Simulation summary

decomposition of surface-bound CO2 to surface-bound CO and O on Ir(211) already carrying 9.1 O adatoms per nm², supercell area of 1.09 nm² / r2SCAN+rVV10//rev-vdW-DF2 (remark: the same calculation in rev-vdW-DF2 missed its lab check on clean surfaces' barriers; the layer has a lower arrangement that the search missed; the layer rearranges into a higher form than its reference, and a lower one may exist; the search may have missed a lower arrangement of the layer) / ETS − EIS, with the adsorbed reactant as initial state 0.98 eV / apparent activation energy relative to the gas-phase reactant 0.57 eV
reaction Ru(tmm)(CO)2* → Ru(CO)2* + tmm* on Al/Ru-terminated RuAl(110), tmm: trimethylenemethane / optB88-vdW//rev-vdW-DF2 (remark: the same calculation in rev-vdW-DF2 missed its lab check) / ETS − EIS, with the adsorbed reactant as initial state 0.46 eV